K₂Li₂PbO₄ (potassium lithium lead oxide) (C2/m) by HSE06 → volume 13.5 Å^3/atom
Hf4AlAsN2 (P-6m2) by PBEsol (remark: without LO-TO splitting) → highest optical phonon frequency at Γ 516 cm⁻¹